| compound | space group | expt. | theory | remark | result |
|---|---|---|---|---|---|
| rocksalt KBr | Fm-3m, no. 225 | zone-centre LO phonon = 158 cm⁻¹ (NaCl structure, 298 K, IR reflectivity analysis) | PBE0 | - | highest Γ-point phonon frequency including LO-TO splitting 157 cm-1; ν$_{LO}$(Γ) 157 cm-1 |
| AlTi$_{3}$C$_{2}$ MAX phase | - | - | HSE06+D3 | the same as without the splitting, since it is a metal in HSE06+D3 | highest Γ-point phonon frequency including LO-TO splitting 722 cm-1 |
| wolframite-type WMgO$_{4}$ | - | - | revPBE | - | highest Γ-point phonon frequency including LO-TO splitting 875 cm-1 |
| Na$_{2}$IrO$_{3}$ (sodium iridium oxide) | C2/m, no. 12 | - | revPBE+D3 | the same as without the splitting, since it is a metal in revPBE+D3 | highest Γ-point phonon frequency including LO-TO splitting 538 cm-1 |
| Ta$_{3}$N$_{5}$ (tantalum nitride) | Cmcm, no. 63 | - | r2SCAN meta-GGA | - | highest Γ-point phonon frequency including LO-TO splitting 954 cm-1 |
| KV$_{4}$O$_{10}$ (potassium vanadium oxide) | Cmcm, no. 63 | - | vdW-DF2 | the same as without the splitting, since it is a metal in vdW-DF2 | highest Γ-point phonon frequency including LO-TO splitting 1001 cm-1 |
| rhombohedral PbCs$_{4}$Br$_{6}$ | - | - | HSE06 hybrid DFT | - | highest Γ-point phonon frequency including LO-TO splitting 123 cm-1 |
| beta-GaN | - | zone-centre LO phonon = 742 cm⁻¹ (zincblende) | r²SCAN+rVV10 | - | highest Γ-point phonon frequency including LO-TO splitting 740 cm-1; ν$_{LO}$(Γ) 740 cm-1 |
| 3C-SiC | F-43m, no. 216 | zone-centre LO phonon = 962 cm⁻¹ (zincblende, 298 K) | RPBE | - | highest Γ-point phonon frequency including LO-TO splitting 933 cm-1; ν$_{LO}$(Γ) 933 cm-1 |
| perovskite FeYO$_{3}$ | - | - | r²SCAN+D3 | with HSE06's ε∞ | highest Γ-point phonon frequency including LO-TO splitting 696 cm-1 |
| 3R-FeCuO$_{2}$ | - | - | optB86b-vdW | the same as without the splitting, since it is a metal in optB86b-vdW | highest Γ-point phonon frequency including LO-TO splitting 672 cm-1 |
| CsCl-type CsBr | Pm-3m, no. 221 | zone-centre LO phonon = 112 cm⁻¹ (infrared reflectivity oscillator fit) | revPBE | - | highest Γ-point phonon frequency including LO-TO splitting 90.9 cm-1; ν$_{LO}$(Γ) 90.9 cm-1 |
| HgCr2S4 | Fd-3m | - | r2SCAN meta-GGA | with HSE06's ε∞ | highest Γ-point phonon frequency including LO-TO splitting 382 cm-1 |
| 3R-CrCuO$_{2}$ | - | - | PBEsol+U, on the crystal relaxed again in that, with a U of 2.8 eV on Cr | - | highest Γ-point phonon frequency including LO-TO splitting 744 cm-1 |
| cubic SrTiO3 | Pm-3m | - | r²SCAN, harmonic | - | highest Γ-point phonon frequency including LO-TO splitting 773 cm-1 |
| YBCO (Ba2YCu3O7) | - | - | vdW-DF3-opt2 | the same as without the splitting, since it is a metal in vdW-DF3-opt2 | highest Γ-point phonon frequency including LO-TO splitting 576 cm-1 |
| AlTi$_{2}$C MAX phase | P6$_{3}$/mmc, no. 194 | - | r²SCAN+D3 | the same as without the splitting, since it is a metal in r²SCAN+D3 | highest Γ-point phonon frequency including LO-TO splitting 661 cm-1 |
| delafossite CuGaO2 | R-3m | - | PBEsol, harmonic, on the crystal relaxed again in that | - | highest Γ-point phonon frequency including LO-TO splitting 736 cm-1 |
| fluorite-type SrCl$_{2}$ | Fm-3m, no. 225 | zone-centre LO phonon = 228 cm⁻¹ (fluorite, single crystal, infrared) | PBE+D3 | - | highest Γ-point phonon frequency including LO-TO splitting 226 cm-1; ν$_{LO}$(Γ) 226 cm-1 |
| zincblende AlAs | F-43m, no. 216 | zone-centre LO phonon = 404.1 cm⁻¹ (Raman) | PBE0 | - | highest Γ-point phonon frequency including LO-TO splitting 404 cm-1; ν$_{LO}$(Γ) 404 cm-1 |
| rutile ZnF$_{2}$ | P4$_{2}$/mnm, no. 136 | - | RPBE | - | highest Γ-point phonon frequency including LO-TO splitting 454 cm-1 |
| EuF$_{2}$ (europium fluoride) | Fm-3m, no. 225 | zone-centre LO phonon = 347 cm⁻¹ (fluorite, 298 K) | AM05 | the same as without the splitting, since it is a metal in AM05 | highest Γ-point phonon frequency including LO-TO splitting 272 cm-1 |
| rock-salt RbCl | Fm-3m | zone-centre LO phonon = 173 cm⁻¹ (infrared reflectivity oscillator fit) | DFT (PBEsol) | - | highest Γ-point phonon frequency including LO-TO splitting 169 cm-1; ν$_{LO}$(Γ) 169 cm-1 |
| rock-salt YbS | Fm-3m | zone-centre LO phonon = 276 cm⁻¹ (77 K, IR) | r2SCAN meta-GGA | the same as without the splitting, since it is a metal in r²SCAN | highest Γ-point phonon frequency including LO-TO splitting 226 cm-1 |